According to transition-state theory on r2SCAN+rVV10 (no better than guessing on published processes), the initial uptake of MoOCl4 after the inhibitor aniline (100 Pa; a layer with a one-molecule gap in each cell wherever it stays) on clean TiN(100) vs. a-SiO₂ with 4.1 OH/nm² (gas-phase precursor at a pressure of 10 Pa) (remark: this method missed its lab check on sticking probabilities; first steps on ideal surfaces, not a film's selectivity; one patch of a glass that a learned potential made; the slab has a lower form; this approach missed its lab check on selectivity; uptake on TiN(100) may be too high) has a log10 of the uptake rate on TiN(100) over that on SiO2 (250 °C) of 1.2, a log10 of the uptake rate on TiN(100) over that on SiO2 (400 °C) of 1.8 and a log10 of the uptake rate on TiN(100) over that on SiO2 (550 °C) of 2.3.